Computed values

TaNi8 (I4/mmm) by PBEsol => mean density of states in a window of roughly ±0.4 eV centred on EF 1.306 states/eV per atom, spin polarization near the Fermi level -11.08 %, largest local magnetic moment (spin contribution) 0.140 μ_B
Cs4BeAsP (R3m) by PBEsol => hole effective mass (harmonic mean over directions) 1.062 m_e, Hill-averaged shear modulus GH 6.83 GPa, E_VRH 17.77 GPa, largest normal-mode wavenumber at the simulation cell's Brillouin-zone center 814.8 cm-1, alloy formation enthalpy from the R-3m parent compounds Cs4BeP2 and Cs4BeAs2 0.431 meV/atom, νH 0.301
La6ZnIn(1 0 0) surface (I4/mmm), 10.6 Å thick layer by HSE06 => calculated energy gap 0.0 eV
rutile-type SiO2, point defect Au_{Si}, substitution level 1/16 by r²SCAN => cell length a 4.238 Å, unit-cell parameter c 2.697 Å, mean distance between the dopant and its 6 nearest neighbours 1.990 Å, relative variation of the volume per atom 3.639 %
Ti4TaCo3 (P4/mmm) by HSE06 => mean density of states in a window of roughly ±0.4 eV centred on EF 0.717 states/eV per atom
Y6NiBr10(0 1 0) surface (P-1), 8.1 Å thick layer by MS-B86bl => E_vac − E_CBM 3.0 eV
Sc4FeGa (C2/c) by PBEsol (remark: without LO-TO splitting) => highest Γ-point phonon frequency 277 cm-1
CuCr2Te4 (I41/amd), point defect Bi_{Cu}, substitution level 1/4 by PBEsol => mean density of states in a window of roughly ±0.4 eV centred on EF 0.338 states/eV per atom, spin polarization near the Fermi level 50.07 %, total spin moment ms of the cell 22.32 μ_B, largest local magnetic moment (spin contribution) 2.975 μ_B
Sn2Mo2S7Te (Cm), point defect N_{S} (site 4 of 5), substitution level 1/28 by r2SCAN+SOC => mean density of states in a window of roughly ±0.4 eV centred on EF 0.365 states/eV per atom
FeCo2Ni5 (Cmmm) by HSE06 => formation energy -0.2 eV atom⁻¹
BaAgCrTe3 (P21/m) by HSE06 => largest local magnetic moment (spin contribution) 3.366 μ_B
Zr2Ti4MoN7 (P-1), point defect v_{Ti}^× (site 2 of 2), 42-atom supercell by r²SCAN => mean density of states in a window of roughly ±0.4 eV centred on EF 0.386 states/eV per atom
BaAsF(0 0 1) surface (Cmcm), 8.7 Å thick layer by r²SCAN => average nearest-neighbor distance ⟨dNN⟩ 2.498 Å, film thickness (nucleus to nucleus) 6.568 Å, min. internuclear distance 2.346 Å
Ag3Al (R-3m) by r²SCAN => volume 17 Å³ per atom
TaPd14Cu (P4/mmm), neutral Cu-on-Pd antisite (site 5 of 5), 32-atom cell, from the pure elements by PBEsol => defect formation energy 0.0 eV
AgCu7 (Cmmm), point defect In_{Ag}, substitution level 1/4 by r²SCAN => substitution energy E_sub -0.2 eV